First-principles data

With rev-vdW-DF2//r²SCAN+rVV10, we obtain for the reaction AsH3(g) + Cl* → AsH2* + HCl(g) (exchange with a surface group; the molecule's H atom bonds to the surface group's Cl atom, and the rest of the molecule stays on the surface) at a surface Ga atom at the trench's edge on otherwise clean GaAs(001)-β2(2×4) (a neighbouring As bears H, 2.55 nm² cell) (remark: not checked against measurements) an adsorption energy of the reactant before it reacts (negative values mean binding) of -0.56 eV, a reaction energy from separated reactants to separated products of 0.43 eV, a pre-desorption reaction energy, from separated reactants to adsorbed products of 0.12 eV and an E_des (product) of 0.30 eV.

With r²SCAN + transition-state theory with r²SCAN vibrations, we obtain for an iridium-site vacancy in iridium monosilicide in Pnma (remark: this method missed its lab check on diffusion in compounds; the perfect crystal would probably distort at 0 K; a lower path may exist; the crystal distorts easily, so it may depend on the cell) a log10 of the defect diffusion coefficient along the a axis in cm²/s at 300 °C of -27.8.